DFT results

[r2SCAN+rVV10] single adatom of Ru on Ta(110) with one quarter of its top-layer sites taken by Cu (remark: this method missed its lab check on metal adatoms; the added element's arrangement is assumed): adsorption energy from the free atom (negative if bound) = -6.551 eV
[transition-state theory on rev-vdW-DF2//r2SCAN+rVV10] bare TiN(100), reaction iPrOH → C3H7O* + H* (by C-H scission, with the H going to the surface's N; iPrOH = isopropanol), 1.16 nm² cell, gas at 10 Pa (remark: this method missed its lab check on sticking probabilities; its electronic state is in doubt; with estimated vibrations): log10 of the rate constant of the reaction from the adsorbed state in s⁻¹ (250 °C) = 1.9
[HSE06] zinc-blende SiGe, hydrogen in an interstitial position, ordered alloy, ground-state structure in each charge state (remark: not checked against measurements): transition level above valence band (+1/-1) = 0.50 eV, pressure coefficient of the transition level's height above the valence band (+1/-1) = -29 meV/GPa, pressure coefficient of the transition level's depth below the conduction band (+1/-1) = 12 meV/GPa
[DD-PBE0 on HSE06 geometries] diamond cubic Si [Fd-3m], interstitial Y, charge 0, spin 3/2, about Td symmetry (remark: the ground state is unsure; probably depends on the cell's size): net spin on all the Si atoms = 2.62 electrons, net spin on all the Y atoms = 0.38 electrons
[LDA] tetragonal P42/nmc ZrO2 with N occupying 6.25% of anion sites and compensating V_O on 3.12% of O sites, supercell of Zr32O58N4, σ_ij = 0 for all components (remark: the same calculation in r2SCAN+rVV10 missed its lab check; the polar phase is strongly distorted; a more distorted form of the stress-free polar phase is lower): energy relative to the polar Pca21 phase = -37.8 meV per formula unit
[RPBE + dilute-defect thermodynamics with r2SCAN vibrations] zirconium trialuminide [I4/mmm, No. 139], aluminum vacancy, Wyckoff site of multiplicity 4, site symmetry mmm., D0_23 structure (remark: the same calculation in r2SCAN missed its lab check on diffusion in compounds): log10 of the equilibrium concentration per lattice site at 400 °C (stoichiometric crystal) = -11.6, log10 of the equilibrium concentration per lattice site at 400 °C (0.2 at.% excess Al) = -14.0, log10 of the equilibrium concentration per lattice site at 400 °C (0.2 at.% excess Zr) = -9.7
[r²SCAN] low quartz (silica), carbon-boron pair (C_Si–B_Si), most stable configuration of each charge state (remark: the supercell may bias an open shell's anisotropy; not checked against measurements): slope of the formation energy with tensile biaxial strain in the (001) plane (charge 0) = 70 meV/%, slope of the formation energy with tensile strain under uniaxial stress along [100] (charge 0, minimum over orientations) = 2 meV/%, slope of the formation energy with tensile strain under uniaxial stress along [100] (charge 0, maximum over orientations) = 69 meV/%
[harmonic transition-state theory on RPBE//rev-vdW-DF2] elementary step HCN* → CH* + N* at the Al/Ir-terminated (110) surface of IrAl: log10 of the forward rate constant in s⁻¹ (200 °C) = -1.8, log10 of the forward rate constant in s⁻¹ (300 °C) = 0.7, log10 of the forward rate constant in s⁻¹ (400 °C) = 2.5, log10 of the backward rate constant in s⁻¹ (300 °C, per site at unit coverages) = 4.1, log10 of the reaction probability per collision from the gas (300 °C) = -12.0
[DLPNO-CCSD(T)/CBS//B3LYP-D4 plus ωB97M-V/SMD solvation] reaction of the HF2⁻ anion with Si(OSiH3)F2–OSiH3 (model compound for SiO2) that cleaves the Si–O linkage in water, associative attack at 1 molar etchant, with 3 more water molecules included explicitly (remark: this method missed its lab check; the change with temperature is unreliable): log10 of the Eyring rate per bond in s⁻¹ (80 °C, 1 mol/L of etchant) = 5.5
[HSE06 on r2SCAN geometries] amorphous oxide of Ga and Zn in the atomic ratio 1:5, O atom (bonded to 1 Ga and 3 Zn; 2.94 Å from the defect) at interstitial H (charge -1; as H on metal; nearest metals Zn at 1.7 Å, Zn at 1.8 Å, Zn at 2.6 Å, Zn at 3.3 Å and Zn at 3.3 Å) (remark: such values missed their lab check; a learned potential made the glass; usually not the lowest form at this charge): quadrupole coupling C_Q of ¹⁷O = -3.27 MHz
[PBEsol + Kubo-Greenwood] cobalt aluminide [Pm-3m, No. 221], random distribution of cobalt vacancies, 6.1 defects per 100 lattice sites, i.e. 12% of the Co sublattice, static lattice, directionally averaged (remark: not checked against measurements; over 15% unsure, as the sampled cells differ): residual resistivity = 75.1 μΩ cm, residual resistivity per defect concentration = 12 μΩ cm per % of sites
[a collision-limit estimate on CCSD(T)//PBE0-D3(BJ)] gas-phase reaction CI → C + I (remark: not checked against measurements): log10 of an upper bound on the high-pressure rate constant in s⁻¹ (200 °C) = -13.6, log10 of an upper bound on the high-pressure rate constant in s⁻¹ (300 °C) = -8.6, log10 of an upper bound on the high-pressure rate constant in s⁻¹ (400 °C) = -5.1
[r2SCAN+rVV10] TiO2 in the rutile structure, (101) epilayer with 0% biaxial strain, sp. gr. P42/mnm (remark: not checked against measurements): share of O in the valence band edge = 0.97, share of Ti in the conduction band edge = 0.96
[binary-encounter-Bethe (BEB) theory on Hartree-Fock orbitals with an ωB97M-V threshold] gaseous GeH3(tBu), name: (tert-butyl)germane (remark: not checked against measurements): electron-impact ionization rate coefficient (Maxwellian electrons, kT = 2 eV) = 2.9e-16 m³/s, electron-impact ionization rate coefficient (Maxwellian electrons, kT = 3 eV) = 2.6e-15 m³/s, electron-impact ionization rate coefficient (Maxwellian electrons, kT = 5 eV) = 1.8e-14 m³/s, electron-impact ionization rate coefficient (Maxwellian electrons, kT = 10 eV) = 1e-13 m³/s
[rev-vdW-DF2] HCN adsorbed on Co(0001) (remark: this method missed its lab check on binding energies): harmonic free energy of adsorption at 10 Pa (200 °C) = -0.68 eV, harmonic free energy of adsorption at 10 Pa (300 °C) = -0.43 eV, harmonic free energy of adsorption at 10 Pa (400 °C) = -0.18 eV
[r²SCAN] amorphous InGaZnO_x (In/Ga/Zn molar ratio 5/1/6), Ga atom (neighbours O at 1.84, 1.85 and 1.87 Å; H at 1.64 Å; nearest metal Zn at 3.01 Å; 1.64 Å from the defect) at an O vacancy holding two H (charge +2; as one H on metal and a hydroxyl; the missing O was bonded to 1 In, 1 Ga and 1 Zn; nearest metals Zn at 1.7 Å, Ga at 2.0 Å, In at 2.8 Å, Zn at 3.3 Å and Zn at 3.3 Å) (remark: such values missed their lab check; a learned potential made the glass): quadrupole coupling C_Q of ⁷¹Ga = -15.3 MHz, field-gradient asymmetry η = 0.32
[r²SCAN] zinc-blende boron nitride, Co_i diffusion, path: the lowest for long-range travel, charge 0 (remark: a rival form or path lies close; it may have changed its form; not checked against measurements): migration barrier at +1% strain under uniaxial stress along [110] in the most favourable orientation = 0.838 eV
[HSE06] peroxide O-O bond arising from self-trapping of holes (net charge +2) in low-density InGaZnO4 glass (ρ = 5.53 g·cm⁻³), located within a few Å of an O atom contributing to the VBM, whose bonds were originally 1.83 Å to Ga and 1.90 and 1.91 Å to Zn (remark: a learned potential made the glass; not checked against measurements, and a related check on crystals missed; a single hole may be bound too weakly; one site in one model): effective correlation energy U = -0.30 eV
[transition-state theory on optB88-vdW//r2SCAN+rVV10 (no better than guessing on published processes)] bare W(110) surface versus an amorphous Si3N4 surface with 4.3 NH2 per nm² and 4.3 NH per nm², initial uptake of MoCl5 after the inhibitor diethyl disulfide (100 Pa; a full layer wherever it stays), gas-phase precursor at a pressure of 10 Pa (remark: r2SCAN+rVV10 missed its lab check on sticking probabilities; first steps on ideal surfaces, not a film's selectivity; one patch of a glass that a learned potential made; the slab has a lower form; this approach missed its lab check on selectivity; uptake on Si3N4 may be too high; uptake on W(110) is rough): log10 of the uptake rate on W(110) over that on Si3N4 (250 °C) = 0.0, log10 of the uptake rate on W(110) over that on Si3N4 (400 °C) = 0.0, log10 of the uptake rate on W(110) over that on Si3N4 (550 °C) = 0.4
[HSE06 on r2SCAN geometries] amorphous oxide of In and Ga in the atomic ratio 2:1, O atom (bonded to 3 In and 1 Ga; 2.58 Å from the defect) at an O vacancy holding two H (charge 0; as two H on metals; the missing O was bonded to 3 In and 1 Ga; nearest metals Ga at 1.9 Å, In at 2.2 Å, In at 2.3 Å, In at 2.5 Å and In at 3.4 Å) (remark: such values missed their lab check; a learned potential made the glass): quadrupole coupling C_Q of ¹⁷O = -3.08 MHz
[HSE06-D3//r2SCAN+rVV10] HCl adsorbed on AlN(10-10), with one OH on each top Al and one H on each top N, coverage 1.08 per nm², reacted: split into Cl (unbound) and H (on O), 1 Cl-H bond opened (remark: not checked against measurements; the surface is metastable, as it has a lower form): reactive adsorption energy from the gas (negative if exothermic) = -0.84 eV
[ωB97M-V//ωB97X-D3(BJ)] the gas-phase dissociative electron attachment e⁻ + IrMe → Ir + CH3⁻ (remark: not checked against measurements): thermochemical threshold energy at 0 K = 2.79 eV
[r²SCAN] P substituting for Al at the Σ3 (112)[1-10] symmetric tilt grain boundary in CsCl-type RuAl, 1.15 solute atoms per nm² (remark: not checked against measurements; the solute's site lies off the boundary plane): segregation energy from the same sort of site in bulk RuAl (negative if bound) (most stable site) = 0.06 eV
[r2SCAN+rVV10] shorted metal-ferroelectric-metal structure of Pca2_1 ZrO2(111) with Mo-terminated MoN(0001) as top and bottom electrodes, sharp-interface monodomain model, 6 cation planes, MoN (NiAs prototype) strained to the film's in-plane cell, cubic fluorite reference for P (remark: not checked against measurements; the film became distorted at an interface): out-of-plane polarization in the film's middle as a share of the bulk's = 90 %